Calculated properties

Crystal  Space group  System  Functional  Remark  Result
Cr2SnTeO8  Cmmm  (010) surface, ending in 2 O over Cr2SnTeO4, from the bulk band edges  HSE  -  electron affinity 5.2 eV
Sr₃Al₂P₄  #15  (001) facet, terminated by a half-occupied layer of Sr, with AlP beneath, from the bulk band edges  r²SCAN  -  VBM depth below vacuum 3.7 eV
K₃BAs₂  #15  As self-interstitial (Asᵢ), in the growth limit that most favours this defect  r2SCAN+rVV10 with HSE06 band edges  further charges may be stable  energy of formation for net charge +2 with the electron chemical potential at the VBM 2.00 eV; energy of formation for net charge +1 with the electron chemical potential at the VBM 1.58 eV; energy of formation for net charge 0 with the electron chemical potential at the VBM 1.32 eV; energy of formation for net charge -1 with the electron chemical potential at the VBM 2.75 eV
β-Ga₂O₃  #12  complex of substitutional N on the O site and substitutional Be on the Ga site (N_O–Be_Ga)  HSE  Be_Ga–N_O(+6) has rearranged away from the named sites; the host may rearrange around Be_Ga–N_O(+6); Be_Ga–N_O(+6) may not be converged  metastable (6+/5+) CTL above the VBM 0.69 eV; metastable (6+/5+) CTL below the CBM 3.50 eV
rock-salt MgS  -  S self-interstitial (Sᵢ)  r2SCAN with HSE06 band edges  -  (2+/+) CTL above the VBM 0.26 eV; (2+/+) CTL below the CBM 3.55 eV; (+/0) CTL above the VBM 0.95 eV; (+/0) CTL below the CBM 2.86 eV
Ba₅SrO₆  #12  self-trapped hole polaron  r²SCAN  -  trapping energy E_trap 0.25 eV; level position above the VBM 0.85 eV; distortion energy E_dist 0.60 eV
Sc₃Hf₂Si₄  #92  (001) facet, Sc-terminated, with Si beneath  r²SCAN  -  WF 4.1 eV
NaS₂  #122  (001) facet, Na-terminated, with 2 S and 2 S beneath, from the bulk band edges  r²SCAN  -  VBM depth below vacuum 4.6 eV
Sr2PbO4-type Mn₂GeO₄  -  (010) facet, O-terminated, with Mn beneath, from the bulk band edges  r2SCAN+U  -  electron affinity 3.3 eV
ordered In₀.₅Al₀.₅Sb  #115  (100) facet, InSb-terminated, with AlSb beneath, from the bulk band edges  r2SCAN+rVV10  -  electron affinity 3.8 eV
CuZn2AlS4  I-42m  (110) surface, ending in Zn2S2 over CuAlS2, from the bulk band edges  r²SCAN  -  VBM depth below vacuum 5.7 eV
ordered Hf₀.₅Zr₀.₅O₂  #7  complex of substitutional Y on the Zr site and substitutional Ga on the Hf site (Y_Zr–Ga_Hf), alloy in an ordered configuration  HSE  -  metastable (0/-) CTL above the VBM 1.67 eV; metastable (0/-) CTL below the CBM 3.91 eV; metastable (-/2-) CTL above the VBM 1.09 eV; metastable (-/2-) CTL below the CBM 4.49 eV